First-principles data

r2SCAN predicts that Ag diffusion along the coincidence-site-lattice interface between Cu(111) and Ru(0001) (commensurate 13:12 supercell, rotated 16.1°, with Ru strained -2.7%/-2.7%) (remark: this method missed its lab check; an idealized interface) has an energy difference between substitutional Ag and the most stable state of Ag there of 0.00 eV and an energy of the Ag–vacancy pair on the Cu lattice sites above the Ag ground-state configuration there of 0.69 eV.